Simulation summary

Calculations on the gas-phase reaction ScCp2Cl → ScCp2 + Cl with a collision-limit estimate on ωB97M-V//PBE0-D3(BJ) (remark: not checked against measurements) yield an upper limit of log10 k∞ (k∞ in s⁻¹) at 200 °C of -36.2, an upper limit of log10 k∞ (k∞ in s⁻¹) at 300 °C of -27.0 and an upper limit of log10 k∞ (k∞ in s⁻¹) at 400 °C of -20.5.